Computed values

CuMn2NbO6 (R3) / optPBE-vdW / largest single-site spin moment (m_max): 4.191 Bohr magnetons